DFT results

[DFT (PBEsol)] amorphous SiO2 with a surface OH density of 4.1 nm⁻², band of the symmetric C-H stretch of CH3 bonded to Si (2 modes per cell) at the reacting site after the step O-H* + SiMe3(NEt2) → O-SiMe2(NEt2)* + CH4, 1.5 nm² supercell (remark: not checked against measurements; one small patch, and a learned potential made the glass; the product may have lower forms; rough, from few k-points): sum of the two in-plane components of the infrared intensity per cell = 7.4 km/mol